{"compound": "Hf2Ti4Ga3C3", "space_group": "C2/c", "method": "DFT (r2SCAN)", "resistivity times mean free path along worst axis [×10⁻¹⁶ Ω m²]": 69.8}
{"compound": "Ti2NiP", "space_group": "P21/m", "method": "DFT (r2SCAN)", "nearest neighbours (Ni–P) [Å]": 2.24, "nearest neighbours (Ti–Ni) [Å]": 2.50, "nearest neighbours (Ti–P) [Å]": 2.53}